With HSE, we obtain for Sc2NbAlC [P4/mmm] (remark: doubtful: it includes the strain energy of another functional's geometry) a formation energy of -0.57 eV per atom.